Calculated properties

B3LYP-D4/C-PCM gives the oxidation of the Ga–P bond in the GaP cluster model Ga(OH)2(H2O)-PH2 by H2O2 in aqueous solution (1 M etchant, +2 explicit H2O, multi-step oxidation) (remark: this method missed its lab check; the metal has fewer neighbors than in many solids, so may react far more easily than its film; the metal may hold too few waters; ωB97M-V's barriers on metals are below measured ones) an increase in Gibbs energy at 25 °C across the pair of points setting the barrier in ωB97M-V of 70.4 kJ mol⁻¹.
B3LYP-D4/C-PCM gives the aqueous cleavage of the Si-N bond of Si(OSiH3)3-NHSiH3 (a cluster model of silicon oxynitride) by HO2⁻ (keeping its O-O bond) (3 further explicit waters, etchant at 1 mol/L, associative path) (remark: this method missed its lab check; ωB97M-V's Si-N barriers are far below those from measured etch rates) an increase in Gibbs energy at 25 °C across the pair of points setting the barrier in ωB97M-V of 38.1 kJ mol⁻¹.